Relaxed structures from a DFT study of Y on Ga's site at the threading screw (c-type) dislocation in GaN (P63mc)

They can include metastable forms and reference structures, such as a clean host or a free molecule. Learned potentials proposed many of the starting structures, and made any amorphous part.

The defect in the dipole's cell (Ga335N336Y, charge -1, net moment 1 μB), relaxed in r2SCAN:
672
Lattice="17.5781 -19.2567 2.5678 20.6375 19.2567 -2.5087 0 0 10.3674" pbc="T T T"
N 16.968 10.527 -1.36
N 15.382 13.293 -1.436
N 20.143 10.545 -1.252
N 23.313 10.565 -1.298
N 24.894 13.339 -1.287
N 18.554 13.303 -1.216
N 21.724 13.323 -1.169
N 20.119 16.082 -0.969
N 23.292 16.097 -0.995
Ga 13.749 8.695 -0.935
Ga 26.506 8.756 -0.86
Ga 15.346 11.451 -0.832
Ga 15.343 5.947 -0.667
Ga 24.915 5.992 -0.652
Ga 16.941 8.699 -0.697
Ga 23.326 8.73 -0.656
Ga 24.918 11.489 -0.722
Ga 20.135 8.712 -0.601
Ga 18.537 11.452 -0.637
Ga 21.729 11.47 -0.601
Ga 16.934 14.203 -0.614
Ga 18.54 5.961 -0.511
Ga 21.731 5.976 -0.504
Ga 20.126 14.212 -0.479
Ga 23.317 14.227 -0.511
Ga 16.952 3.212 -0.328
Ga 20.143 3.223 -0.274
Ga 23.321 3.241 -0.33
Ga 18.513 16.957 -0.273
N 4.251 3.24 -0.248
Ga 21.699 16.967 -0.234
Ga 12.196 0.465 0.022
Ga 15.385 0.47 -0.006
Ga 18.57 0.472 0.006
Ga 21.742 0.482 0.015
Ga 24.889 0.511 -0.011
N 7.493 3.228 0.059
N 32.984 3.299 0.078
N 9.26 0.391 0.237
Ga 2.637 2.287 0.235
Ga 17.009 -2.28 0.327
Ga 23.383 -2.265 0.371
Y 31.264 1.892 0.43
Ga 5.826 2.286 0.356
Ga 34.527 2.272 0.419
Ga 13.826 -2.277 0.488
N 9.049 5.943 0.496
N 31.236 5.969 0.543
Ga 26.562 -2.243 0.58
N 10.616 8.692 0.68
Ga 24.978 -5.022 0.762
N 8.946 -3.135 0.785
N 10.736 3.21 0.805
N 29.485 3.264 0.763
N 29.657 8.745 0.772
N 7.428 -5.911 0.933
Ga 12.244 -5.013 0.922
Ga 10.633 -2.237 0.946
Ga 9.047 2.384 0.872
Ga 7.39 5.029 0.871
Ga 32.898 5.035 0.915
N 12.219 5.937 0.962
N 28.054 6.002 0.994
N 13.791 8.686 1.02
Ga 28.148 -5.014 1.143
N 31.386 -3.163 1.061
Ga 8.982 7.773 1.14
N 26.477 8.75 1.095
N 15.392 11.425 1.121
Ga 10.65 -7.755 1.164
N 24.896 11.506 1.233
N 5.812 -3.156 1.32
N 15.37 5.914 1.29
N 24.896 5.963 1.302
N 16.964 8.677 1.256
N 23.311 8.724 1.297
N 18.56 11.445 1.314
N 16.993 14.187 1.334
Ga 29.74 -7.792 1.414
Ga 9.062 -4.974 1.376
Ga 29.735 -2.196 1.441
N 13.798 3.134 1.434
N 26.467 3.179 1.385
Ga 10.58 5.021 1.385
Ga 29.698 5.028 1.413
N 18.551 5.928 1.443
N 20.14 8.697 1.352
N 21.727 11.478 1.352
N 23.309 14.257 1.443
Ga 7.474 -7.756 1.518
N 34.531 -3.176 1.462
N 21.728 5.945 1.45
Ga 12.162 7.781 1.522
N 20.143 14.233 1.474
Ga 31.329 -5.026 1.627
N 16.97 3.163 1.629
N 23.323 3.183 1.626
Ga 28.108 7.828 1.59
Ga 13.756 10.528 1.618
N 7.16 -0.366 1.668
N 28.239 0.387 1.681
N 20.15 3.177 1.682
Ga 26.519 10.579 1.736
N 18.558 16.994 1.679
N 21.716 17.004 1.719
Ga 5.873 -5.023 1.792
N 1.018 -0.407 1.848
N 4.16 -0.387 1.807
N 32.838 -0.31 1.751
Ga 15.346 7.777 1.825
Ga 15.369 13.247 1.794
Ga 7.394 -2.247 1.895
N 36.06 -0.408 1.898
N 29.578 -0.238 1.938
N 15.413 0.395 1.95
Ga 28.132 2.334 1.901
Ga 13.75 5.025 1.861
Ga 26.526 5.061 1.85
Ga 24.929 7.815 1.868
Ga 16.951 10.519 1.87
Ga 23.333 10.561 1.932
Ga 24.926 13.325 1.942
N 12.249 0.29 1.977
N 18.588 0.418 1.962
N 21.774 0.425 1.972
N 24.976 0.412 1.951
Ga 18.545 7.786 1.99
Ga 21.74 7.801 2.006
Ga 20.144 10.537 1.978
Ga 18.554 13.267 2.012
Ga 32.904 -2.266 2.061
Ga 12.228 2.219 2.053
Ga 16.949 5.039 2.093
Ga 23.338 5.058 2.098
Ga 21.734 13.301 2.06
Ga 4.245 -2.276 2.189
N 2.616 2.353 2.192
Ga 20.146 5.049 2.165
Ga 23.319 16.061 2.233
N 15.449 -16.024 2.32
N 18.625 -16.02 2.256
N 17.016 -2.334 2.282
N 20.207 -2.325 2.26
N 23.406 -2.326 2.33
Ga 8.803 0.346 2.312
Ga 15.38 2.288 2.316
Ga 24.936 2.313 2.297
N 5.802 2.381 2.305
Ga 20.128 16.041 2.26
N 13.837 -2.357 2.44
Ga 18.563 2.3 2.398
Ga 21.751 2.308 2.401
N 34.436 2.357 2.388
N 17.007 -13.282 2.521
N 20.212 -13.284 2.517
N 18.614 -5.066 2.488
N 21.808 -5.064 2.527
N 18.609 -10.544 2.616
N 17.014 -7.802 2.641
N 20.211 -7.806 2.618
N 15.42 -5.073 2.594
N 26.633 -2.356 2.559
Ga 2.593 0.463 2.589
Ga 5.711 0.476 2.587
N 23.421 -13.294 2.691
N 13.813 -13.249 2.698
N 15.413 -10.532 2.707
N 21.812 -10.549 2.684
N 23.408 -7.808 2.746
N 25.001 -5.062 2.718
Ga 17.006 -0.45 2.702
Ga 20.185 -0.444 2.702
Ga 23.377 -0.434 2.725
Ga 26.589 -0.438 2.734
Ga 34.462 0.451 2.653
Ga 37.643 0.454 2.661
Ga 17.039 -16.979 2.81
N 13.814 -7.804 2.815
Ga 13.845 -0.455 2.756
Ga 31.395 0.536 2.835
N 8.962 2.272 2.829
N 31.176 2.412 2.825
N 7.418 5.058 2.824
N 25.01 -10.563 2.907
N 12.201 -10.522 2.946
N 12.233 -5.082 2.874
N 10.679 -2.416 2.905
N 32.847 5.095 2.874
N 26.592 -7.824 3.014
Ga 18.617 -3.197 2.98
Ga 21.802 -3.19 3.008
Ga 4.196 3.211 2.979
Ga 18.606 -14.221 3.07
N 10.61 -7.758 3.121
N 28.18 -5.115 3.097
Ga 15.444 -3.204 3.074
Ga 10.715 -0.53 3.11
N 9.027 7.76 3.098
Ga 15.42 -14.222 3.15
Ga 21.789 -14.222 3.15
Ga 20.199 -11.466 3.245
Ga 17.029 -5.953 3.212
Ga 20.208 -5.95 3.182
Ga 24.994 -3.174 3.166
Ga 17.016 -11.466 3.254
Ga 18.613 -8.709 3.264
Ga 21.794 -8.709 3.32
Ga 23.386 -5.947 3.299
N 9.01 -4.982 3.337
Ga 7.373 3.178 3.272
Ga 32.818 3.212 3.304
N 10.625 4.968 3.347
Ga 23.379 -11.473 3.4
Ga 13.836 -11.447 3.421
Ga 15.434 -8.706 3.36
N 29.783 -7.817 3.37
Ga 13.854 -5.965 3.398
Ga 12.302 -3.233 3.374
N 29.877 -2.575 3.354
N 29.638 5.024 3.373
Ga 24.967 -8.724 3.525
N 7.433 -7.744 3.475
N 12.203 7.745 3.48
N 28.068 7.809 3.543
Ga 12.239 -8.694 3.596
Ga 26.543 -5.977 3.577
N 31.416 -5.107 3.575
Ga 28.157 -3.284 3.641
N 13.791 10.515 3.574
Ga 10.65 -11.463 3.723
Ga 10.655 -5.924 3.743
Ga 8.976 5.921 3.721
N 26.488 10.574 3.69
N 15.388 13.278 3.746
Ga 28.148 -8.723 3.845
N 5.844 -4.973 3.75
N 13.795 4.982 3.818
N 26.464 5.044 3.804
Ga 31.282 5.959 3.761
N 15.378 7.755 3.781
N 24.898 7.804 3.822
N 16.971 10.521 3.823
Ga 9.064 -8.684 3.928
N 7.428 -2.166 3.853
N 28.002 2.267 3.862
N 18.556 7.772 3.943
Ga 10.57 8.692 3.907
N 20.149 10.538 3.931
N 23.317 10.561 3.885
N 24.897 13.333 3.897
Ga 29.749 -5.979 3.985
Ga 9.078 -3.158 3.99
N 33.03 -2.332 3.991
Ga 29.663 -0.807 4.007
N 12.24 2.178 3.997
Ga 10.561 3.136 3.997
Ga 29.726 3.161 4.001
N 16.967 5.008 4.047
N 21.73 7.789 3.958
Ga 29.701 8.731 4
N 18.567 13.285 3.964
N 21.729 13.318 4.014
N 4.254 -2.229 4.144
N 20.142 5.024 4.118
N 23.31 5.038 4.051
Ga 7.477 -5.922 4.16
N 24.882 2.282 4.248
Ga 12.152 5.927 4.19
Ga 28.111 5.971 4.198
Ga 13.749 8.691 4.248
N 20.126 16.076 4.215
N 23.295 16.094 4.189
Ga 31.39 -3.3 4.301
N 15.382 2.247 4.27
Ga 26.52 8.735 4.321
N 18.559 2.265 4.352
N 21.73 2.275 4.354
Ga 15.347 11.44 4.352
Ga 5.893 -3.171 4.545
N 2.64 0.503 4.541
N 5.845 0.537 4.519
Ga 15.344 5.945 4.517
Ga 24.928 5.985 4.531
Ga 16.942 8.694 4.486
Ga 23.331 8.726 4.527
Ga 18.543 11.441 4.546
Ga 24.924 11.481 4.461
N 31.259 0.034 4.602
N 34.483 0.492 4.607
N 37.669 0.495 4.614
Ga 26.524 3.249 4.6
Ga 20.139 8.708 4.583
Ga 21.733 11.466 4.582
Ga 16.95 14.174 4.566
Ga 34.545 -3.27 4.68
N 13.775 -0.504 4.712
N 16.976 -0.488 4.656
N 20.156 -0.482 4.656
N 23.308 -0.481 4.677
N 26.384 -0.493 4.691
Ga 13.742 3.199 4.657
Ga 18.543 5.959 4.672
Ga 21.737 5.973 4.679
Ga 20.13 14.206 4.704
Ga 23.321 14.223 4.671
N 17.002 -16.913 4.769
N 18.599 -3.223 4.935
Ga 7.501 -0.401 4.906
Ga 28.02 0.492 4.88
N 4.243 3.239 4.936
Ga 16.954 3.212 4.856
Ga 20.146 3.223 4.91
Ga 23.332 3.241 4.852
Ga 18.517 16.949 4.903
Ga 21.703 16.964 4.948
N 18.601 -14.173 5.025
N 15.392 -3.226 5.03
N 21.801 -3.224 4.965
Ga 32.934 -0.594 5.023
Ga 4.251 -0.447 5.04
N 15.404 -14.176 5.108
N 21.797 -14.168 5.104
N 20.209 -5.964 5.136
N 25.007 -3.228 5.127
Ga 1.047 -0.459 5.076
Ga 36.07 -0.468 5.122
N 10.461 -0.401 5.091
N 17.004 -11.438 5.208
N 20.205 -11.438 5.199
N 18.608 -8.701 5.217
N 17.005 -5.96 5.166
Ga 12.195 0.464 5.206
Ga 15.384 0.469 5.178
Ga 18.569 0.471 5.19
Ga 21.739 0.482 5.198
Ga 24.881 0.511 5.173
N 7.49 3.227 5.242
N 15.405 -8.694 5.314
N 21.81 -8.707 5.274
N 23.412 -5.97 5.255
N 12.166 -3.198 5.337
N 32.794 3.287 5.3
N 23.405 -11.454 5.354
N 13.805 -11.427 5.375
N 13.796 -5.953 5.354
N 9.259 0.391 5.42
Ga 2.623 2.288 5.418
Ga 18.594 -16.051 5.487
N 25.007 -8.729 5.482
N 26.606 -5.979 5.536
Ga 17.008 -2.28 5.511
Ga 20.196 -2.277 5.488
Ga 5.821 2.286 5.539
Ga 15.404 -16.058 5.561
N 12.199 -8.688 5.552
N 28.228 -3.209 5.603
Ga 23.383 -2.265 5.555
Ga 34.42 2.275 5.592
Ga 17.007 -13.301 5.749
Ga 20.189 -13.297 5.746
N 10.605 -11.447 5.68
N 10.59 -5.923 5.702
Ga 18.612 -5.03 5.718
Ga 13.825 -2.278 5.672
N 9.048 5.943 5.68
N 31.221 6.005 5.721
Ga 18.605 -10.542 5.846
N 28.194 -8.74 5.803
Ga 20.203 -7.786 5.848
Ga 15.427 -5.031 5.824
Ga 21.797 -5.029 5.756
Ga 26.562 -2.245 5.76
Ga 13.833 -13.289 5.918
Ga 23.372 -13.306 5.917
Ga 15.425 -10.537 5.936
Ga 21.789 -10.545 5.913
N 9.019 -8.686 5.884
Ga 17.02 -7.784 5.872
N 29.789 -5.974 5.944
Ga 24.977 -5.024 5.946
N 10.616 8.691 5.863
Ga 13.833 -7.782 6.045
Ga 23.387 -7.79 5.975
N 8.946 -3.138 5.969
N 10.735 3.21 5.988
N 29.595 3.256 5.978
N 29.65 8.752 5.957
Ga 24.974 -10.561 6.136
N 7.43 -5.916 6.116
Ga 12.243 -5.015 6.105
Ga 10.633 -2.238 6.129
Ga 9.046 2.384 6.055
Ga 7.388 5.029 6.054
Ga 32.883 5.086 6.092
N 12.219 5.937 6.146
Ga 12.237 -10.534 6.17
Ga 26.562 -7.798 6.243
N 31.388 -3.195 6.239
N 28.037 5.999 6.151
N 13.791 8.684 6.204
Ga 10.649 -7.76 6.348
Ga 28.143 -5.026 6.327
Ga 31.291 2.455 6.267
Ga 8.982 7.773 6.324
N 26.474 8.75 6.274
N 15.393 11.419 6.306
N 16.965 8.674 6.44
N 24.895 11.505 6.415
N 5.813 -3.159 6.503
N 15.37 5.913 6.474
N 24.9 5.959 6.487
N 20.141 8.695 6.536
N 23.312 8.722 6.481
N 18.563 11.438 6.498
N 21.728 11.476 6.536
N 17.001 14.169 6.519
Ga 29.738 -7.801 6.597
Ga 9.062 -4.977 6.559
N 34.557 -3.223 6.635
Ga 29.72 -2.257 6.63
N 13.798 3.133 6.618
N 26.502 3.18 6.557
Ga 10.579 5.02 6.569
Ga 29.684 5.09 6.571
N 18.552 5.926 6.627
N 21.73 5.944 6.634
N 23.311 14.255 6.626
Ga 7.476 -7.762 6.701
Ga 12.161 7.78 6.706
N 20.146 14.226 6.658
Ga 31.33 -5.05 6.805
N 28.216 0.358 6.847
N 16.971 3.162 6.813
N 23.334 3.184 6.808
Ga 28.102 7.827 6.766
Ga 13.755 10.527 6.802
N 7.16 -0.368 6.851
N 20.153 3.177 6.865
Ga 26.518 10.579 6.918
N 18.564 16.98 6.858
N 21.721 17 6.902
Ga 5.875 -5.026 6.975
N 32.978 -0.478 6.957
N 1.026 -0.409 7.031
N 4.163 -0.388 6.99
Ga 13.749 5.024 7.045
Ga 26.529 5.059 7.039
Ga 15.346 7.776 7.009
Ga 15.372 13.241 6.978
Ga 7.395 -2.249 7.078
N 36.08 -0.413 7.08
N 15.413 0.395 7.133
N 18.588 0.418 7.146
N 24.967 0.417 7.136
Ga 28.147 2.296 7.072
Ga 24.929 7.813 7.052
Ga 16.952 10.516 7.054
Ga 23.334 10.56 7.115
Ga 24.927 13.324 7.125
N 29.469 -0.347 7.178
N 12.249 0.29 7.161
N 21.772 0.425 7.156
Ga 12.228 2.219 7.236
Ga 18.545 7.784 7.174
Ga 21.741 7.799 7.189
Ga 20.146 10.533 7.163
Ga 18.559 13.258 7.198
Ga 21.737 13.298 7.244
Ga 32.935 -2.359 7.258
Ga 16.949 5.038 7.277
Ga 20.146 5.048 7.348
Ga 23.339 5.058 7.281
N 18.602 -16.021 7.443
Ga 4.247 -2.277 7.372
N 20.207 -2.324 7.444
N 2.615 2.352 7.374
Ga 20.135 16.035 7.442
Ga 23.323 16.058 7.416
N 15.382 -16.024 7.519
N 17.017 -2.333 7.465
N 23.407 -2.323 7.514
Ga 8.803 0.346 7.495
Ga 15.38 2.288 7.5
Ga 24.95 2.316 7.478
N 5.801 2.381 7.488
N 13.837 -2.357 7.624
Ga 31.354 0.46 7.567
Ga 18.565 2.3 7.581
Ga 21.756 2.308 7.583
N 34.417 2.351 7.559
N 16.998 -13.284 7.705
N 20.207 -13.285 7.701
N 18.614 -5.066 7.671
N 21.808 -5.064 7.711
N 26.636 -2.352 7.74
N 18.607 -10.545 7.8
N 17.014 -7.803 7.824
N 20.211 -7.806 7.802
N 15.42 -5.073 7.777
Ga 34.476 0.431 7.838
Ga 37.653 0.45 7.842
Ga 2.597 0.462 7.772
Ga 5.713 0.475 7.77
N 13.804 -13.253 7.874
N 23.419 -13.295 7.874
N 15.41 -10.533 7.889
N 21.811 -10.549 7.868
N 23.408 -7.807 7.93
N 25.002 -5.061 7.902
Ga 13.845 -0.455 7.94
Ga 17.006 -0.45 7.886
Ga 20.185 -0.444 7.886
Ga 23.373 -0.432 7.91
Ga 26.572 -0.435 7.907
Ga 17.001 -16.974 7.992
N 13.814 -7.803 7.998
N 8.961 2.272 8.012
N 7.418 5.058 8.008
N 32.849 5.151 8.04
N 25.01 -10.563 8.091
N 12.2 -10.517 8.127
N 12.233 -5.082 8.057
N 10.679 -2.416 8.089
N 26.592 -7.822 8.198
Ga 18.617 -3.197 8.163
Ga 21.803 -3.19 8.192
Ga 4.197 3.211 8.162
Ga 15.41 -14.222 8.338
Ga 18.6 -14.221 8.254
Ga 21.786 -14.223 8.334
N 10.609 -7.757 8.305
N 28.182 -5.108 8.283
Ga 15.445 -3.204 8.257
Ga 24.997 -3.173 8.348
Ga 10.715 -0.53 8.294
N 31.139 2.573 8.326
N 9.028 7.761 8.282
Ga 17.014 -11.467 8.438
Ga 20.198 -11.467 8.429
Ga 18.613 -8.71 8.448
Ga 17.029 -5.953 8.395
Ga 20.208 -5.95 8.365
Ga 15.434 -8.706 8.543
Ga 21.794 -8.709 8.504
Ga 23.387 -5.947 8.482
N 9.01 -4.982 8.52
Ga 7.373 3.178 8.455
Ga 32.909 3.29 8.532
N 10.625 4.968 8.53
N 29.581 5.158 8.524
Ga 23.378 -11.473 8.584
Ga 13.834 -11.443 8.604
N 29.782 -7.82 8.554
Ga 13.854 -5.964 8.582
Ga 12.302 -3.233 8.557
N 29.89 -2.579 8.558
Ga 24.967 -8.723 8.709
N 7.43 -7.741 8.658
N 12.203 7.747 8.664
N 28.048 7.848 8.722
Ga 12.239 -8.689 8.779
Ga 26.544 -5.974 8.762
N 31.418 -5.122 8.755
Ga 28.163 -3.276 8.836
N 13.791 10.52 8.758
Ga 10.647 -11.438 8.914
Ga 10.655 -5.923 8.927
N 5.844 -4.973 8.933
Ga 8.976 5.922 8.905
N 26.48 10.589 8.872
Ga 28.147 -8.724 9.03
N 7.429 -2.166 9.037
N 27.942 2.267 9.013
N 13.795 4.983 9.002
N 26.458 5.055 8.998
Ga 31.279 5.98 8.953
N 15.377 7.758 8.964
N 24.892 7.811 9.006
Ga 9.06 -8.678 9.112
N 18.554 7.774 9.126
N 21.726 7.792 9.142
Ga 10.571 8.695 9.091
Ga 29.747 -5.982 9.169
Ga 9.078 -3.158 9.173
N 33.042 -2.401 9.195
Ga 29.697 -0.775 9.155
N 12.24 2.178 9.18
Ga 10.561 3.137 9.181
Ga 29.521 3.372 9.194
N 16.966 5.009 9.231
N 23.302 5.039 9.234
Ga 29.696 8.744 9.184
Ga 7.476 -5.92 9.344
N 4.256 -2.23 9.327
N 20.139 5.025 9.301
N 31.37 0.047 9.448
N 24.864 2.282 9.429
Ga 12.152 5.929 9.373
Ga 28.073 6.037 9.411
Ga 31.383 -3.325 9.496
N 15.382 2.247 9.453
N 18.557 2.265 9.535
N 21.724 2.274 9.536
Ga 5.894 -3.171 9.729
N 2.646 0.501 9.725
N 5.848 0.536 9.703
N 16.977 -0.488 9.84
N 20.158 -0.481 9.84
N 34.503 0.465 9.797
N 37.68 0.488 9.798
Ga 13.741 3.199 9.841
Ga 26.491 3.253 9.796
N 17.001 -16.915 9.948
Ga 34.565 -3.296 9.878
N 13.776 -0.504 9.896
N 23.315 -0.48 9.862
N 26.405 -0.486 9.87
N 18.599 -3.223 10.118
N 21.802 -3.224 10.148
Ga 32.941 -0.645 10.105
Ga 7.503 -0.401 10.09
Ga 28.031 0.499 10.082
N 18.6 -14.173 10.208
N 15.393 -3.225 10.213
Ga 4.255 -0.448 10.224
N 15.397 -14.174 10.294
N 21.796 -14.168 10.287
N 17.007 -5.958 10.349
N 20.21 -5.963 10.319
N 25.01 -3.224 10.309
Ga 1.056 -0.465 10.26
Ga 36.088 -0.486 10.304
N 10.462 -0.401 10.274
N 17.005 -11.437 10.391
N 20.205 -11.438 10.382
N 18.609 -8.7 10.401
N 23.414 -5.969 10.439
N 23.406 -11.453 10.537
N 15.408 -8.688 10.496
N 21.811 -8.707 10.458
N 13.797 -5.95 10.538
N 12.167 -3.197 10.521
N 13.81 -11.41 10.557
Ga 15.407 -16.063 10.731
Ga 18.595 -16.051 10.668
N 12.2 -8.681 10.736
N 25.009 -8.727 10.665
N 26.61 -5.972 10.72
Ga 20.197 -2.277 10.671
N 28.235 -3.188 10.797
Ga 17.007 -13.3 10.934
Ga 20.189 -13.296 10.93
N 10.604 -11.427 10.87
N 10.59 -5.919 10.886
Ga 18.613 -5.029 10.901
Ga 21.798 -5.029 10.94
Ga 18.606 -10.542 11.03
N 28.196 -8.735 10.988
Ga 20.204 -7.786 11.032
Ga 15.428 -5.03 11.008
Ga 13.84 -13.265 11.113
Ga 23.372 -13.305 11.101
Ga 15.43 -10.529 11.121
Ga 21.79 -10.545 11.097
N 9.018 -8.675 11.068
Ga 17.022 -7.781 11.056
N 29.794 -5.961 11.128
Ga 13.835 -7.778 11.229
Ga 23.388 -7.789 11.159
Ga 24.975 -10.56 11.32
Ga 12.24 -10.524 11.357
Ga 26.564 -7.793 11.427
